- monoclinic ordered Sn0.5Ge0.5S0.5Se1.5 (Cm), 2D form, 2-layer-thick film: PET-MAD-S 1.6+D3(BJ) (machine-learned potential) energy of cleavage 0.33 J/m2
- monoclinic ZrTeSe4 (C2/m), 2D form, 2-layer-thick film: MACE-MPA-0+D3(BJ) (machine-learned potential) energy of cleavage 0.42 J/m2
- TiSnPtS6 (R3), sheet, 4 layers: HSE06+D3 energy of cleavage 0.26 J/m2
- rhombohedral CaPS3 (R-3), 2D form, 2-layer-thick film: r2SCAN+D3(BJ) energy of cleavage 0.26 J/m2
- monoclinic NbW4S5Se5 (Cm), 2D form, 1 monolayer: r2SCAN+D3(BJ) energy of cleavage 0.48 J/m2
- monoclinic ordered PtSe1.5Te0.5 (Pm), 2D form, 1 monolayer: rVV10 energy of cleavage 0.53 J/m2
- monoclinic PbMn2Br6 (C2/m), 2D form, 2-layer-thick film: rVV10 energy of cleavage 0.25 J/m2
- monoclinic ordered Hf0.5Ti0.5Te2 (P2/m), 2D form, 1 monolayer: rVV10 energy of cleavage 0.45 J/m2